DFT results

Compound	Space group	Functional	Atomic volume [Å³ per atom]
Ti3Hf	P63/mmc	HISS	18.5